Within HSE06 on r²SCAN+rVV10 geometries, polar orthorhombic (Pca21) HfO2 with Mg on 6.25% of the cation sites and compensating vacancies on 3.12% of the O sites (clamped to the polar phase's (111) plane at 0% biaxial strain, in its own lowest orientation, one quasi-random Hf30Mg2O62 cell) (remark: not checked against measurements) is found to have a shift of the highest occupied level from its position in the polar Pca2_1 film, using anion alignment of 0.00 eV and a conduction band minimum relative to that of the polar Pca21 film (aligned at the anions) of 0.00 eV.